Zn$_5$HgTe$_6$ [R3], neutral Te vacancy defect ($\mathrm{Vac_{Te}}$) (site 1 of 4), 24-atom cell, from the pure elements by r²SCAN+D3(BJ) → defect formation energy 2.0 eV